DFT-PBEsol gives Ag2SiSe3 [P21/c] (ε_[010] = -1.2%, uniaxial) (remark: without LO-TO splitting) a top optical phonon of 446 cm⁻¹.